compound	space group	system	functional	remark	log10 of H's tracer diffusion coefficient (or its upper limit) at 600 K with 2% of its sites empty, in dynamics under a potential corrected by DFT [cm²/s]	log ionic conductivity of H (or its upper limit) at 600 K with 2% of its sites empty [log₁₀ of S/cm]
Cs3H5Pd	P4/mbm, No. 127	-	PET-MAD corrected by r2SCAN, by classical dynamics	an upper limit	-7.92	-3.11
BaH4Ra	Pmc2_1, No. 26	element: H, temperature: 600, vacancies: 2	PET-MAD corrected by rev-vdW-DF2, by classical dynamics	-	-5.66	-0.50